1. La6CO5 (C2/m, #12), neutral O self-interstitial, 36-atom supercell: HSE density of electronic states g(E) within roughly 0.4 eV on either side of the Fermi level 0.258 states/eV per atom
2. TiNi3(100) surface (I4/mmm, #139), 3.5 Å thick: GGA-PBEsol WF 4.31 eV
3. SnInS2Br (P21/m, #11): MS0 (remark: doubtful: it includes the strain energy of another functional's geometry) formation energy from the elements -0.59 eV atom⁻¹
4. LiSnAs (R-3m), neutral Sn vacancy, 24-atom cell, from the pure elements: r²SCAN (remark: doubtful) E_f 1.29 eV
5. La2ScTe2S2 (I4/mmm), neutral N interstitial, 35-atom cell, from the pure elements: DFT-LDA (remark: doubtful: it includes the strain energy of another functional's geometry) E_f -2.29 eV
6. ordered Mg0.5Cd0.5S0.5Se0.5(010) surface (Pm, #6), 10.4 Å thick: HSE electron affinity (EA) 3.60 eV
7. Sc5Ru4Pt(101) surface (P4/mmm, #123), 12.5 Å thick: HSEsol calculated VBM–CBM gap 0.00 eV
8. ordered Cd0.8Zn0.2Se (R3m, #160): PET-OMat-S (machine-learned potential) polycrystalline shear modulus in the Voigt-Reuss-Hill approximation 16.80 GPa, Hill-averaged Young's modulus 44.88 GPa, elastic stiffness constant C11 70.52 GPa, elastic stiffness constant C12 33.21 GPa, elastic stiffness constant C13 30.27 GPa, elastic stiffness constant C33 81.50 GPa